We ran LDA on In3ScN4 (space group Pm-3m) and found that its volume is 12.0 Å³/atom.

We ran TASK on GeSiO4 (space group P21/c) (+2.25% uniaxial strain along [001], other dimensions held) and found that its calculated band gap is 4.50 eV.